Simulation summary

BGGS (BaGa2GeS6) (C2/c) by r2SCAN+rVV10 => mean atoms-in-molecules (AIM) charge on Ba 1.56 e, mean atoms-in-molecules (AIM) charge on Ga 1.34 e, mean atoms-in-molecules (AIM) charge on Ge 1.41 e, mean atoms-in-molecules (AIM) charge on S -0.94 e
IrRh2Mg (Cmmm) by r²SCAN => mean atoms-in-molecules (AIM) charge on Mg 1.61 e, mean atoms-in-molecules (AIM) charge on Rh -0.55 e, mean atoms-in-molecules (AIM) charge on Ir -0.50 e
Cs2AgNiCl6 (I4/mmm) by r2SCAN+U+rVV10 => mean atoms-in-molecules (AIM) charge on Cs 0.87 e, mean atoms-in-molecules (AIM) charge on Ag 0.83 e, mean atoms-in-molecules (AIM) charge on Ni 1.17 e, mean atoms-in-molecules (AIM) charge on Cl -0.62 e
ZrHfO (P2_1/c) by r²SCAN => mean atoms-in-molecules (AIM) charge on Hf 0.67 e, mean atoms-in-molecules (AIM) charge on Zr 0.83 e, mean atoms-in-molecules (AIM) charge on O -1.50 e
FeRhS4 (P21/c) by r²SCAN => mean atoms-in-molecules (AIM) charge on Fe 0.80 e, mean atoms-in-molecules (AIM) charge on Rh 0.53 e, mean atoms-in-molecules (AIM) charge on S -0.33 e
Rh5Co (P2/m) by r²SCAN => mean atoms-in-molecules (AIM) charge on Co 0.46 e, mean atoms-in-molecules (AIM) charge on Rh -0.09 e
CuSr2Ba3 (C2/m) by r²SCAN => mean atoms-in-molecules (AIM) charge on Ba 0.72 e, mean atoms-in-molecules (AIM) charge on Sr -0.31 e, mean atoms-in-molecules (AIM) charge on Cu -1.54 e
Cu8Rh3Sr3 (Immm) by r²SCAN => mean atoms-in-molecules (AIM) charge on Sr 1.35 e, mean atoms-in-molecules (AIM) charge on Rh -0.67 e, mean atoms-in-molecules (AIM) charge on Cu -0.26 e
calcium diazide (Ca(N3)2) (Fddd) by r²SCAN => mean atoms-in-molecules (AIM) charge on Ca 1.65 e, mean atoms-in-molecules (AIM) charge on N -0.27 e
In2TiTa2Se6 (C2/m) by r2SCAN+rVV10 => mean atoms-in-molecules (AIM) charge on In 0.51 e, mean atoms-in-molecules (AIM) charge on Ti 1.62 e, mean atoms-in-molecules (AIM) charge on Ta 1.57 e, mean atoms-in-molecules (AIM) charge on Se -0.96 e
Zr3LaF15 (R3m) by r²SCAN => mean atoms-in-molecules (AIM) charge on La 2.45 e, mean atoms-in-molecules (AIM) charge on Zr 2.92 e, mean atoms-in-molecules (AIM) charge on F -0.75 e
SnAl2BaS6 (C2/c) by r2SCAN+rVV10 => mean atoms-in-molecules (AIM) charge on Ba 1.51 e, mean atoms-in-molecules (AIM) charge on Al 2.35 e, mean atoms-in-molecules (AIM) charge on Sn 1.69 e, mean atoms-in-molecules (AIM) charge on S -1.32 e
WMnPd6 (P4/mmm) by r²SCAN => mean atoms-in-molecules (AIM) charge on W 1.16 e, mean atoms-in-molecules (AIM) charge on Mn 0.93 e, mean atoms-in-molecules (AIM) charge on Pd -0.35 e
RhSr (P6_3/mmc) by r²SCAN => mean atoms-in-molecules (AIM) charge on Sr 1.29 e, mean atoms-in-molecules (AIM) charge on Rh -1.29 e
Al2Cu4Zr (P2_1/m) by r²SCAN => mean atoms-in-molecules (AIM) charge on Zr 1.56 e, mean atoms-in-molecules (AIM) charge on Cu -1.07 e, mean atoms-in-molecules (AIM) charge on Al 1.36 e
La6CS5 (C2/m) by r²SCAN => mean atoms-in-molecules (AIM) charge on La 1.62 e, mean atoms-in-molecules (AIM) charge on C -2.14 e, mean atoms-in-molecules (AIM) charge on S -1.51 e
OsNaCl5 (C2/c) by r2SCAN+rVV10 => mean atoms-in-molecules (AIM) charge on Na 0.89 e, mean atoms-in-molecules (AIM) charge on Os 1.52 e, mean atoms-in-molecules (AIM) charge on Cl -0.48 e
InPd3Sb2 (P2_1/m) by r²SCAN => mean atoms-in-molecules (AIM) charge on Pd -0.46 e, mean atoms-in-molecules (AIM) charge on In 0.68 e, mean atoms-in-molecules (AIM) charge on Sb 0.36 e
Np2CrK2S6 (C2/m) by r2SCAN+rVV10 => mean atoms-in-molecules (AIM) charge on K 0.82 e, mean atoms-in-molecules (AIM) charge on Cr 1.42 e, mean atoms-in-molecules (AIM) charge on Np 1.95 e, mean atoms-in-molecules (AIM) charge on S -1.16 e
Rh4Mn3Sc (Im-3m) by r²SCAN => mean atoms-in-molecules (AIM) charge on Sc 1.57 e, mean atoms-in-molecules (AIM) charge on Mn 0.76 e, mean atoms-in-molecules (AIM) charge on Rh -0.96 e
V5La4Si4O22 (P-1) by r2SCAN+U => mean atoms-in-molecules (AIM) charge on La 2.23 e, mean atoms-in-molecules (AIM) charge on V 2.02 e, mean atoms-in-molecules (AIM) charge on Si 3.33 e, mean atoms-in-molecules (AIM) charge on O -1.47 e
Al3Co2Y (P6/mmm) by r²SCAN => mean atoms-in-molecules (AIM) charge on Y 1.67 e, mean atoms-in-molecules (AIM) charge on Co -2.50 e, mean atoms-in-molecules (AIM) charge on Al 1.11 e
Y4N3 (I4/mmm) by r²SCAN => mean atoms-in-molecules (AIM) charge on Y 1.66 e, mean atoms-in-molecules (AIM) charge on N -2.03 e
AuRhMgSc (F-43m) by r²SCAN => mean atoms-in-molecules (AIM) charge on Sc 1.64 e, mean atoms-in-molecules (AIM) charge on Mg 1.59 e, mean atoms-in-molecules (AIM) charge on Rh -1.50 e, mean atoms-in-molecules (AIM) charge on Au -1.72 e